{"formula": "amorphous SiO2 surface bearing 4.1 OH groups per nm²", "case": "reaction O-H* + HfCl4 → O-HfCl3* + HCl at a full inhibitor layer of 2,2,6,6-tetramethyl-3,5-heptanedione (enol) (bound by Hthd + OH* → C11H19O2* + H2O; 1.4 per nm²), less one molecule per cell,, surface cell area 1.45 nm², p = 10 Pa", "xc": "transition-state theory on r2SCAN+rVV10", "remark": "not checked against measurements; one patch of a glass that a learned potential made; the slab has a lower form; with estimated vibrations", "log10[k_des(product) (s⁻¹)] at 250 °C": 12.7, "log10 of the reaction probability per impingement at T = 250 °C": 0.0}